With Stillinger-Weber (force field), we obtain for trigonal Cd5ZnS3Se3 (space group P3m1) a shear modulus (Hill average) of 35.30 GPa, a Young's modulus (Hill average) of 89.32 GPa, an elastic constant C11 of 113.7 GPa, an elastic constant C12 of 40.10 GPa, an elastic constant C13 of 36.72 GPa and an elastic constant C33 of 116.2 GPa. With PBEsol, we obtain for monoclinic Sc6BN7 (space group C2/m) a formation energy of -1.49 eV per atom. With PBEsol, we obtain for InAl2P2As (space group Imm2) a mean electron effective mass of 0.33 electron masses. With r2SCAN, we obtain for rhombohedral Ta5C2N3 (space group R-3m) a density of states within about 0.2 eV of the Fermi level of 0.372 states/eV per atom.